Calculated properties

missing O atom with H added, near the boundary of amorphous ZrO2 on amorphous Al2O3, distance from interface 1 into the amorphous Al2O3: 0.1 Å
functional: HSE
remark: one site in one model; the passivant doesn't stay bonded at the defect; the defect moves or rebonds away from this site; includes a wider rearrangement of the stack; this method missed its lab check
thermodynamic charge-state transition energy (+3/+1) measured from the valence band top of amorphous ZrO2: 3.70 eV